r²SCAN linear response, Monte Carlo run on CoO in Ama2, no. 40 finished: T_N (linear response) = 451 K [measured: CoO (Fm-3m): Néel temperature = 291 K (bulk)]